NaBaLaBr6 [P3], +1% biaxial strain in the (0001) plane / HSE06 / strain normal to the (0001) plane: -1.115 %
Pd$_5$Ni$_5$V$_2$ [Pmmm, no. 47], lattice parameters set to Nb$_2$Ni$_5$Pd$_5$ values / r2SCAN (remark: doubtful) / magnetic moment: 0.05 μB/atom